Simulation summary

a-Al2O3 slab with 7.2 surface OH per nm², reaction C3H7Cl2Si* + H* → C3H8 + Cl2Si* at a full inhibitor layer of trichloro(propyl)silane (bound by Si(nPr)Cl3 + H* → SiC3H7Cl2* + HCl; 2.7 per nm²), 1.11 nm² cell; r2SCAN+rVV10 (remark: this method missed its lab check on layers' densities and losses; one patch of a glass that a learned potential made; the slab has a lower form); reaction energy (to the adsorbed products) 2.29 eV; reaction energy (to the separated products) 2.31 eV; desorption energy of the gaseous product 0.02 eV
an isolated pair of neutral He and Tl atoms, lowest electronic state found, head-on collision, by centre-of-mass energy; scalar-relativistic CCSD(T) (remark: not checked against measurements; lacks spin-orbit coupling, which matters here); distance of closest approach (at 1 eV) 1.911 Å; distance of closest approach (at 3 eV) 1.590 Å; distance of closest approach (at 10 eV) 1.256 Å; distance of closest approach (at 30 eV) 0.978 Å; distance of closest approach (at 100 eV) 0.700 Å
formation of the I⁺ fragment ion from gaseous IrI3⁺ by neutral loss of IrI2; ωB97M-V//ωB97X-D3(BJ) (remark: not checked against measurements; includes a large, rough spin-orbit shift; a ground state's spin is unsure); dissociation energy at 0 K 3.14 eV
single gas-phase pair of neutral Mo and La atoms, lowest electronic state found, head-on collision, by centre-of-mass energy; scalar-relativistic r2SCAN (remark: not checked against measurements); distance of closest approach (at 300 eV) 0.966 Å; distance of closest approach (at 1000 eV) 0.711 Å; distance of closest approach (at 3000 eV) 0.513 Å
amorphous multicomponent oxide with In, Ga and Zn cations in a mole ratio of 3:1:1, In atom (neighbours O at 2.11, 2.16, 2.25, 2.26, 2.35 and 2.36 Å; nearest metal In at 3.04 Å; 4.06 Å from the defect) at an O vacancy (charge +1; the missing O was bonded to 3 In; nearest metals In at 2.1 Å, In at 2.1 Å, In at 2.1 Å, Ga at 3.5 Å and In at 3.8 Å); LAK on r2SCAN geometries (remark: a learned potential made the glass; this form is never the stable one in HSE06); net s spin on the atom (in its PAW sphere) 0.002 electrons; net p spin on the atom (in its PAW sphere) 0.001 electrons; net d spin on the atom (in its PAW sphere) 0.000 electrons
the reaction BH3* → BH2* + H* on Ru(0001) precovered with 5.9 Cl per nm², 1.02 nm² cell; harmonic transition-state theory on r2SCAN+rVV10//rev-vdW-DF2 (remark: the same calculation in rev-vdW-DF2 missed its lab check on clean surfaces' barriers; any barrier to entering the layer is left out); log10 of the reaction probability per collision from the gas (300 °C, if the layer doesn't block it) 0.0
gaseous SnCl3(NC4H8)⁺, doublet, cation of: trichloro(pyrrolidino)tin; ωB97X-D3(BJ) (remark: the ion is at best metastable); zero-point energy 3.329 eV
wurtzite GaN co-doped with Ca (25% of cation sites) and Ta (12.5% of cation sites), stress-free, one quasi-random Ga30Ca12Ta6N48 cell; LDA (remark: the same calculation in HSE06 missed its lab check); calculated band gap (counting any defect levels) 1.29 eV
NbN in P-6m2, Co migration by the vacancy mechanism, on N's site, paired with a vacancy of N, rich limits set by the pure elements or spontaneous vacancies, ignoring other compounds; PBEsol on r2SCAN geometries (remark: the same calculation in r2SCAN missed its lab check; a lower path may be missing; diffusion in real samples may be far faster); activation energy of diffusion with equilibrium vacancies (Nb-rich) 3.69 eV; activation energy of diffusion with equilibrium vacancies (N-rich) 6.35 eV
gas-phase reaction Al(CH3CH(CH2)CH3)2I → Al(CH3CH(CH2)CH3)I + CH3CH(CH2)CH3; rev-vdW-DF2//PBE0-D3(BJ) (remark: not checked against measurements); reaction enthalpy at 298 K 300.0 kJ/mol
beta-Si3N4 (0001) surface, 6.0 NH2/nm² + 6.0 NH/nm², reaction N-H* + Hf(MeCp)2Me(OMe) → N-Hf(MeCp)2(OMe)* + CH4 (first ligand exchange), 1.50 nm² cell; r2SCAN+rVV10; zero-point correction to the activation barrier (from the adsorbed state) -0.11 eV; zero-point correction to the transition-state energy (relative to the separated reactants) -0.09 eV; zero-point correction to the adsorption energy before reaction 0.02 eV; zero-point correction to the reaction energy (from the separated reactants to the separated products) -0.05 eV
Al-substituted GaN(0001) (one Al at the closest equivalent top-layer position with no bond to the reaction site, surface otherwise H-covered), reaction NH3(g) + CH3* → NH2* + CH4(g) (exchange with a surface group; the molecule's H atom bonds to the surface group's C atom, and the rest of the molecule stays on the surface) at a surface Ga atom, H on three top atoms in four, a neighbouring Ga bears H, 1.05 nm² cell; rev-vdW-DF2//r2SCAN+rVV10 (remark: not checked against measurements; includes a rearrangement after desorption); desorption energy of the gaseous product -0.24 eV
AlH(CH2CHCH2)* → AlH* + CH2CHCH2* on Al/Rh-terminated RhAl(110); optB88-vdW//rev-vdW-DF2 (remark: this method puts whole depositions too far uphill); reaction energy (each species adsorbed separately) -0.03 eV
bare W(110), reaction HfCp(NMe2)3 → Hf(C5H5)(NMe2)2* + NMe2* (HfCp(NMe2)3 = (cyclopentadienyl)tris(dimethylamido)hafnium) at a full inhibitor layer of pyrrole (bound by pyrrole → C4H4N* + ½ H2; 4.7 per nm²), 1.48 nm² cell; optB88-vdW//r2SCAN+rVV10 (remark: not checked against measurements; a structure isn't fully relaxed; from a constrained structure, not a true saddle); transition-state energy (relative to the separated reactants) 4.03 eV; activation barrier (from the adsorbed state) 5.29 eV; shift of the transition-state energy by the inhibitor (inhibited less uninhibited surface, each at its best site) 6.26 eV
amorphous multicomponent oxide with In, Ga and Zn cations in a mole ratio of 2:1:2, O atom (neighbours Ga at 1.87 Å (which has 5 O), Zn at 1.97 Å (4 O), In at 2.23 Å (5 O), In at 2.31 Å (6 O); 2.96 Å from the defect) at an O vacancy (charge 0; the missing O was bonded to 2 In and 2 Zn; nearest metals Zn at 1.6 Å, Zn at 1.7 Å, In at 1.9 Å, In at 2.6 Å and Ga at 3.4 Å), 1 eV broadening, energy scale calibrated to ZnO's measured peak; LAK with a full core hole on r2SCAN geometries (remark: not checked against measurements; a learned potential made the glass); peak cross-section of the O K-edge absorption (1st of 2 peaks) 0.93 Mb; peak cross-section of the O K-edge absorption (2nd of 2 peaks) 1.09 Mb
a bilayer of α-In2Se3-type In2S3 (fourfold side down) on α-In2Se3-type In2S3 (fourfold side up) in AcBbA BcCaB stacking, sites lettered from the bottom, anions in capitals, doped by two symmetric gates, carriers at 300 K, atoms held fixed; rev-vdW-DF2 with spin-orbit coupling (remark: not checked against measurements); share of the carriers on layer 1 from the bottom with 0.3×10¹³ electrons per cm² 0.48; share of the carriers on layer 2 from the bottom with 0.3×10¹³ electrons per cm² 0.52; share of the carriers on layer 1 from the bottom with 1×10¹³ electrons per cm² 0.48; share of the carriers on layer 2 from the bottom with 1×10¹³ electrons per cm² 0.52; share of the carriers on layer 1 from the bottom with 3×10¹³ electrons per cm² 0.48; share of the carriers on layer 2 from the bottom with 3×10¹³ electrons per cm² 0.52
amorphous InGaZnO4 of low density (5.24 g/cm³), Zn atom (bonded to 4 O at 1.92 to 2.11 Å), defect-free, quenched sample 4; r2SCAN with semicore states (remark: such values missed their lab check; a learned potential made the glass); quadrupole coupling C_Q of ⁶⁷Zn -18.6 MHz
4H-SiC, B_C, 4H polytype, quasi-cubic (k) C site, neutral, 1 unpaired electron, 1e20 defects/cm³, averaged over directions; r2SCAN + T-matrix and Boltzmann transport (remark: this method missed its lab check; leaves out scattering by the defect's spin or reorientation; rough, as its electronic state depends on the k-points; the force constants are rough); lattice thermal conductivity at 300 K (free paths limited by boundaries to 20 nm) 25.9 W/(m K); lattice thermal conductivity at 300 K (free paths limited by boundaries to 100 nm) 57.1 W/(m K); lattice thermal conductivity at 300 K (free paths limited by boundaries to 1000 nm) 107 W/(m K)
Σ11 (332) STGB with a [1-10] tilt axis in fcc Ag; RPBE (remark: the same calculation in r2SCAN missed its lab check); grain boundary energy 0.343 J/m²
the reaction SiClN(CH3)2* → SiN(CH3)2* + Cl* on Si-terminated MnP-type RhSi(011) (axes b < a < c); RPBE//rev-vdW-DF2 (remark: not checked against measurements); reaction energy (each species adsorbed separately) 0.31 eV
removal of one neutral chlorine atom from gaseous SeCl(NCO)⁻ to leave Se(NCO)⁻; ωB97M-V//ωB97X-D3(BJ) (remark: not checked against measurements); dissociation energy at 0 K 2.22 eV
Rh adatom on a free-standing 1H-MoS2 monolayer with a single top-side S vacancy, biaxially stretched by 2%; rev-vdW-DF2 on r2SCAN+rVV10 geometries (remark: not checked against measurements); barrier to pass through the sheet from where it lands (from above) 3.58 eV; barrier to pass through the sheet from where it lands (from below) 1.91 eV
Σ = 19 (331)[1-10] symmetrical tilt GB in fcc Ir; PBEsol (remark: not checked against measurements); work of separation 4.79 J/m²
single gas-phase pair of neutral Rh and In atoms, lowest electronic state found; scalar-relativistic r2SCAN; energy of the next electron configuration found above the lowest (1.8 Å apart) 0.60 eV; energy of the next electron configuration found above the lowest (2 Å apart) 0.13 eV; energy of the next electron configuration found above the lowest (2.2 Å apart) 0.08 eV